DFT results

Crystal & Symmetry & Case & Functional & Remark & Result \\
\hline
orthorhombic TiSi$_2$ & No. 70 & no deviation from stoichiometry, a = shortest and c = longest cell edge & RPBE + transition-state theory with r²SCAN vibrations & the same calculation in r2SCAN missed its lab check on diffusion in compounds; leaves out a mechanism that could be faster; a lower path may exist & Arrhenius activation energy of the c-axis mass-transport diffusion coefficient of Si (not the tracer coefficient) at 300 °C 2.63 eV; log10 D_Si (cm²/s) at 100 °C, ∥ c, net transport, not tracer -36.3; log10 D_Si (cm²/s) at 300 °C, ∥ c, net transport, not tracer -23.9; log10 D_Si (cm²/s) at 400 °C, ∥ c, net transport, not tracer -20.5 \\
orthorhombic YSi & No. 63 & 0.2 atomic percent excess silicon & r²SCAN + transition-state theory with r²SCAN vibrations & this method missed its lab check on diffusion in compounds; a lower path may exist & diffusion activation energy Q of Si along [010] for net transport, not tracer diffusion, at 300 °C 2.11 eV; log₁₀ of the b-axis Si diffusivity for net mass transport (not the tracer diffusivity) in cm²/s at 100 °C -33.8; log₁₀ of the b-axis Si diffusivity for net mass transport (not the tracer diffusivity) in cm²/s at 300 °C -23.9; log₁₀ of the b-axis Si diffusivity for net mass transport (not the tracer diffusivity) in cm²/s at 400 °C -21.1; pre-exponential factor of the net-transport (non-tracer) diffusion coefficient of Si along the b axis 4e-06 cm²/s; activation volume ΔV* of the net-transport diffusion coefficient of Si along b (not the tracer coefficient) 1.18 atomic volumes \\
tetragonal LaSi$_2$ & No. 141 & 0.2 atomic percent excess lanthanum & r²SCAN + transition-state theory with r²SCAN vibrations & this method missed its lab check on diffusion in compounds; leaves out a mechanism that could be faster; a lower path may exist & Arrhenius activation energy of the c-axis mass-transport diffusion coefficient of Si (not the tracer coefficient) at 300 °C 0.65 eV; log10 D_Si (cm²/s) at 100 °C, ∥ c, net transport, not tracer -12.6; log10 D_Si (cm²/s) at 300 °C, ∥ c, net transport, not tracer -9.6; log10 D_Si (cm²/s) at 400 °C, ∥ c, net transport, not tracer -8.7; D$_0$,c(Si), net-transport diffusivity, not tracer 0.0001 cm²/s; c-axis diffusion activation volume of Si for net transport, not tracer diffusion -0.16 atomic volumes \\
orthorhombic LuSi & No. 63 & 0.2 atomic percent excess silicon & PBEsol + transition-state theory with r²SCAN vibrations & the same calculation in r2SCAN missed its lab check on diffusion in compounds; a lower path may exist & Arrhenius activation energy of the a-axis net-transport diffusion coefficient (not the tracer one) of Si at 300 °C 2.46 eV; log10 of the mass-transport (non-tracer) diffusion coefficient of Si along the a axis in cm²/s at 100 °C -39.4; log10 of the mass-transport (non-tracer) diffusion coefficient of Si along the a axis in cm²/s at 300 °C -27.8; log10 of the mass-transport (non-tracer) diffusion coefficient of Si along the a axis in cm²/s at 400 °C -24.6 \\